- Al(CH<sub>3</sub>)<sub>3</sub>* on Al/Ni-terminated NiAl(110) precovered with 7.5 CH<sub>3</sub>/nm², 0.94 nm² of surface per periodic cell: optB88-vdW//rev-vdW-DF2 (remark: the same calculation in rev-vdW-DF2 missed its lab check on clean surfaces) adsorption energy (negative values indicate binding) -0.73 eV
- AlMe2(OiPr) adsorbed on bare α-Al2O3(0001), 0.73 intact molecules per nm²: ωB97M-V//r2SCAN+rVV10 (remark: not checked against measurements; counts from the monomer, though the vapour can be largely dimers; at best metastable, as a reacted form is lower in r2SCAN+rVV10) E<sub>ads</sub> (negative for stable adsorption) -5.04 eV
- butanal adsorbed on α-cristobalite SiO2(101) with 2.4 OSiMe3 and 2.4 OH per nm², coverage 0.61 per nm², intact: HSE06-D3//r2SCAN+rVV10 (remark: not checked against measurements; distant slab atoms move, so it may depend on the cell's size; one of several forms of this termination; at best metastable, as a reacted form is lower in r2SCAN+rVV10) E<sub>ads</sub> (negative for stable adsorption) -0.74 eV
- H<sub>2</sub>S on the bare iridium (111) surface, 0.98 intact molecules per nm²: r2SCAN+rVV10 (remark: this method missed its lab check; at best metastable, as a reacted form is lower in r2SCAN+rVV10) E<sub>ads</sub> (negative for stable adsorption) -1.22 eV
- SiF<sub>2</sub> on the Si/Ti-terminated C54 TiSi<sub>2</sub>(131) surface (a < b < c setting): rev-vdW-DF2 (remark: this method missed its lab check) adsorption energy (negative values indicate binding) -2.49 eV, formation energy relative to HF(g), SiH<sub>4</sub>(g) and H<sub>2</sub>(g) -3.59 eV
- MoOCl<sub>4</sub>(ads) on TiN(111) with oxygen termination (1 ML, next nitrogen sites) and an H:O ratio of 1:3 in the terminating layer, H being bound to O, 1.08 intact molecules per nm²: rev-vdW-DF2 (remark: not checked against measurements; an idealized termination; a bond of the surface opens) E<sub>ads</sub> (negative for stable adsorption) -1.42 eV
- TiCl<sub>4</sub> on clean amorphous InGaZnO<sub>4</sub>, 0.86 intact molecules per nm²: ωB97M-V//r2SCAN+rVV10 (remark: not checked against measurements; one small patch, and a learned potential made the glass) E<sub>ads</sub> (negative for stable adsorption) -3.26 eV
- CpH adsorbed on Si-terminated MnP-type RhSi(011) (axes b < a < c): rev-vdW-DF2 (remark: this method missed its lab check) adsorption energy (negative values indicate binding) -1.77 eV, formation energy with CH<sub>4</sub>(g) and H<sub>2</sub>(g) as reference states 4.23 eV
- BuNH2 adsorbed on Si(100)-(2×1), with one OH and one H on each dimer, and every OH on the same side of the row, 0.85 intact molecules per nm²: r2SCAN+rVV10 (remark: not checked against measurements) E<sub>ads</sub> (negative for stable adsorption) -0.95 eV
- SiMe3(NMe2) adsorbed on bare AlN(10-10), 1.08 intact molecules per nm²: HSE06-D3//r2SCAN+rVV10 (remark: not checked against measurements; at best metastable, as a reacted form is lower in r2SCAN+rVV10) E<sub>ads</sub> (negative for stable adsorption) -2.13 eV
- GaCl3 adsorbed on hydroxylated wurtzite ZnO(10-10), with 3.0 terminal OH, 3.0 bridging OH and 3.0 H2O per nm², coverage 0.75 per nm², intact: r2SCAN+rVV10 (remark: not checked against measurements; counts from the monomer, though the vapour can be largely dimers; a bond of the surface opens) E<sub>ads</sub> (negative for stable adsorption) -2.13 eV
- adsorbed CHF<sub>3</sub> on clean anatase-TiO<sub>2</sub>(101), 0.86 intact molecules per nm²: r2SCAN+rVV10 (remark: not checked against measurements) E<sub>ads</sub> (negative for stable adsorption) -0.52 eV
- H<sub>2</sub>O adsorbate on an ε-TaN(10-11) slab with N termination: r2SCAN+rVV10//rev-vdW-DF2 (remark: the same calculation in rev-vdW-DF2 missed its lab check) adsorption energy (negative values indicate binding) -1.46 eV
- CF<sub>2</sub>/h-BN (freestanding monolayer), 0.74 intact molecules per nm²: ωB97M-V//r2SCAN+rVV10 (remark: not checked against measurements) E<sub>ads</sub> (negative for stable adsorption) -0.18 eV
- C<sub>2</sub>H<sub>2</sub> on Si-terminated tetragonal WSi<sub>2</sub>(112): r2SCAN+rVV10//rev-vdW-DF2 (remark: the same calculation in rev-vdW-DF2 missed its lab check) adsorption energy (negative values indicate binding) -2.56 eV, formation energy with CH<sub>4</sub>(g) and H<sub>2</sub>(g) as reference states 2.35 eV
- atomic Br adsorbed on Mo(110) precovered with 23.2 B per nm², 1.12 nm² cell: rev-vdW-DF2 (remark: this method missed its lab check on clean surfaces) adsorption energy (negative values indicate binding) -2.79 eV, change in adsorbate binding energy from the clean surface (positive = weakened, negative = strengthened) 1.26 eV
- CF2 adsorbed on bare Ge(100), with buckled dimers (p(2×2)), coverage 0.78 per nm², intact: rev-vdW-DF2//r2SCAN+rVV10 (remark: the same calculation in r2SCAN+rVV10 missed its lab check) E<sub>ads</sub> (negative for stable adsorption) -1.59 eV
- H2 adsorbed on Ru(0001) precovered with 2.9 tmm per nm², 1.02 nm² cell, tmm: trimethylenemethane: RPBE//rev-vdW-DF2 (remark: the same calculation in rev-vdW-DF2 missed its lab check on clean surfaces; an adsorbed state may be short-lived) adsorption energy (negative values indicate binding) 0.09 eV
- SiBr4 adsorbed on Si-terminated tetragonal MoSi2(112): RPBE//rev-vdW-DF2 (remark: the same calculation in rev-vdW-DF2 missed its lab check) adsorption energy (negative values indicate binding) 0.26 eV, formation energy relative to HBr(g), SiH<sub>4</sub>(g) and H<sub>2</sub>(g) -2.37 eV
- SiH2(NEt2)2 adsorbed on a free monolayer of MoS2, with one top S in 16 missing, 0.72 intact molecules per nm²: HSE06-D3//r2SCAN+rVV10 (remark: not checked against measurements; the gap nearly closes, so it's sensitive to the cell and method) E<sub>ads</sub> (negative for stable adsorption) -1.03 eV
- AlMe3 adsorbed on amorphous Si3N4 with 4.3 NH2 and 4.3 NH per nm², 0.86 intact molecules per nm²: CCSD(T)-corrected RPA+rSE//r2SCAN+rVV10 (remark: not checked against measurements; one small patch, and a learned potential made the glass; counts from the monomer, though the vapour can be largely dimers; the surface is metastable, as it has a lower form) E<sub>ads</sub> (negative for stable adsorption) -1.56 eV
- HfCl4 adsorbed on fluorinated MgO(111), with 13.1 bridging F per nm², coverage 1.09 per nm², intact: rev-vdW-DF2//r2SCAN+rVV10 (remark: not checked against measurements) E<sub>ads</sub> (negative for stable adsorption) -0.30 eV
- Ni(iPr-amd)2 adsorbed on Ni-terminated δ-Ni2Si(100) (axes b < a < c), iPr-amd: N,N'-diisopropylacetamidinate: RPBE//rev-vdW-DF2 (remark: the same calculation in rev-vdW-DF2 missed its lab check) adsorption energy (negative values indicate binding) 0.15 eV, ΔE<sub>form</sub> (ref. Ni(s), CH<sub>4</sub>(g), NH<sub>3</sub>(g), H<sub>2</sub>(g)) 18.68 eV
- CH<sub>3</sub>NH<sub>2</sub>/θ-CuAl<sub>2</sub>(001) (Al-terminated): rev-vdW-DF2 (remark: this method missed its lab check) adsorption energy (negative values indicate binding) -1.12 eV, formation energy relative to CH<sub>4</sub>(g), NH<sub>3</sub>(g) and H<sub>2</sub>(g) -0.09 eV